Computed values

LaPmO2Cl2 (P4mm) / r²SCAN (remark: 4f levels left out) / computed band gap: 4.73 eV